Computed values

Formula	System	Functional	Remark	Segregation energy from a substitutional site in bulk RhAl (negative if bound) (most stable site) [eV]
Mg substituting for Rh at the Σ3 (112)[1-10] symmetric tilt grain boundary in CsCl-type RhAl	one solute atom per 0.87 nm²	PBEsol	not checked against measurements	-1.08